LAK on r2SCAN geometries run on amorphous In-Ga-Zn oxide (In:Ga:Zn = 2:1:3), O atom (bonded to 4 Zn; 3.40 Å from the defect) at an O vacancy holding one H (charge -1; as H on metal; the missing O was bonded to 2 In and 2 Zn; nearest metals In at 2.2 Å, In at 2.3 Å, Zn at 2.4 Å, Ga at 2.9 Å and Zn at 3.0 Å) (remark: such values missed their lab check; a learned potential made the glass; it may ionize in a larger cell; metals trap two of the electrons, and in HSE06 such forms are almost never as stable as charge +1) finished: ¹⁷O quadrupole coupling constant (C_Q) = 2.52 MHz
r2SCAN+rVV10 run on hydroxylated α-Al2O3 (0001) facet with bridge-bonded OH at a surface concentration of 15.3/nm², C atom (in CH3AlClO3; bonded to 2 H, O and Al) of the adsorbed product of the step O-AlMeCl* + O3 → O-AlCl(CH2-OOOH)* (earlier: AlMe2Cl monomer binds at O-H and loses Me as CH4), θ = 0.73 nm⁻² (remark: the product may have lower forms) finished: smallest bond length d(C–H) = 1.09 Å, longest C-H bond distance = 1.10 Å, C-O bond distance = 1.48 Å, C-Al bond distance = 2.05 Å, height above the topmost non-hydrogen atom of the adsorbate-free surface = 2.6 Å
r2SCAN with semicore states run on In-Ga-Zn oxide (amorphous, 1:2:1 metal atomic ratio), Zn atom (bonded to 4 O at 1.91 to 2.12 Å), non-defective cell, melt-quench realization 5 (remark: such values missed their lab check; a learned potential made the glass; the sign means little, as η is near 1) finished: C_Q (e²qQ/h) of ⁶⁷Zn = 20.9 MHz
rev-vdW-DF2 run on O adsorbed on Co/Si-terminated CoSi(100), 4 O* per cell, areal density 5.1 nm⁻², weakest-binding O at its minimum-energy site, other O* staying adsorbed finished: largest O-induced displacement of a host atom (all O atoms in the cell combined) = 0.39 Å, substrate distortion energy E_dist per cell from all oxygen atoms combined = 1.20 eV
G0W0@ωB97X-D3(BJ)//ωB97X-D3(BJ) run on gaseous SiF3(dmp), name: (3-dimethylaminopropyl)trifluorosilane (remark: not checked against measurements) finished: binding energy of the occupied level numbered 23 from the HOMO, degenerate sets counted once = 21.3 eV, binding energy of the occupied level numbered 24 from the HOMO, degenerate sets counted once = 22.9 eV, binding energy of the occupied level numbered 25 from the HOMO, degenerate sets counted once = 23.7 eV, binding energy of the occupied level numbered 26 from the HOMO, degenerate sets counted once = 25.3 eV, binding energy of the occupied level numbered 27 from the HOMO, degenerate sets counted once = 29.6 eV, binding energy of the occupied level numbered 28 from the HOMO, degenerate sets counted once = 35.7 eV
HSE06 on r2SCAN geometries run on amorphous Ga-Zn oxide (Ga:Zn = 5:1), O atom (bonded to 3 Ga; 2.89 Å from the defect) (the higher in coupling of 2 such) at interstitial H (charge -1; as a hydroxyl; nearest metals Ga at 2.3 Å, Zn at 2.4 Å, Ga at 2.6 Å, Ga at 3.1 Å and Zn at 3.2 Å) (remark: such values missed their lab check; a learned potential made the glass; metals trap two of the electrons) finished: ¹⁷O quadrupole coupling constant (C_Q) = 5.82 MHz
RPBE//rev-vdW-DF2 run on CH3C(O)CHCCH2 on Si-terminated IrSi(011) (cell axes b < a < c) pre-covered with 15.3 Si/nm², surface cell area 1.57 nm² (remark: the same calculation in rev-vdW-DF2 missed its lab check on clean surfaces; the surface itself rearranges; the layer is metastable) finished: adsorption energy E_ads (negative = bound) = -1.79 eV, ΔΔE_ads vs. clean surface (positive = weaker binding) = -0.25 eV
CCSD(T)//ωB97X-D3(BJ) run on gas-phase dissociative electron attachment e⁻ + FeCp(OH) → Fe(OH)⁻ + Cp (remark: not checked against measurements) finished: thermochemical threshold at 0 K = 2.61 eV
r2SCAN+rVV10 run on bare Si0.5Ge0.5(100), with buckled dimers (p(2×2)), etch step (*Ge)2(*SiF)GeF → the surface without it + GeF2(g) (GeF2 leaving, with its neighbour's F; once the site has reacted with 1 F2), 1.22 nm² cell (remark: not checked against measurements; one random arrangement of the alloy; other bonds change too) finished: reaction energy (to the separated products, at the best site found) = 4.57 eV
PBEsol ΔSCF on HSE06 geometries run on HfO2/SiO2 on Si0.75Ge0.25(001) pseudomorphically strained to Si, O atom (bonded to 2 Si at 1.62 to 1.64 Å with an angle of 131°; 4.7 Å from the defect's centre; 0.9 Å into the amorphous SiO2 from the Si0.75Ge0.25/SiO2 interface at the channel's upper face) at a Si vacancy with added 4 H (charge 0; 3.0 Å into the Si0.75Ge0.25 from the Si0.75Ge0.25/SiO2 interface at the channel's upper face) in a stack (remark: atoms' shifts narrowly missed their lab check; one small model of the interface; the alloy is an ordered stand-in) finished: EB(O 1s, with defect) − EB(O 1s, same atom without defect) = 0.03 eV, contribution of initial-state effects to the oxygen 1s XPS shift compared with the same atom without the defect = 0.01 eV, screening part of the defect-induced O 1s core-level shift (same atom, with vs. without the defect) = 0.02 eV
rev-vdW-DF2 run on Sc in place of one Cu atom in the top plane of the Cu(111) surface finished: h_Sc above the clean-surface top atomic plane = 0.53 Å, displacement Δr of Sc from its nominal lattice site = 0.53 Å, closest scandium–copper contact distance = 2.64 Å, net charge on scandium (Bader partitioning) = 1.38 e, maximum host-atom displacement = 0.05 Å
DFT-r2SCAN run on amorphous In-Ga-Zn oxide (In:Ga:Zn = 10:1:1), O atom (bonded to 2 In, 1 Ga and 1 Zn; 3.04 Å from the defect) at interstitial H (charge -1; as H on metal; nearest metals In at 1.8 Å, Zn at 2.7 Å, In at 2.9 Å, In at 3.3 Å and Ga at 3.3 Å) (remark: not checked against measurements; a learned potential made the glass; the structure isn't a minimum in HSE06; usually not the lowest form at this charge; without the cell's charged background, about 0.2 eV higher per unit of positive charge; with the core hole its sign may differ) finished: initial-state contribution to the O 1s binding energy shift from the average over O atoms in the defect-free film = 0.19 eV, initial-state contribution to the O 1s binding energy shift, referenced to the same atom with no defect present = -0.40 eV